Calculated properties

formula & symmetry & functional & result \\
\hline
Li2NiO2 & Immm, No. 71 & HSE06 & theoretical minimum direct band gap 4.15 eV \\
Cu2HgS2 & C2/m, No. 12 & HSE06 & theoretical band gap Eg 1.08 eV \\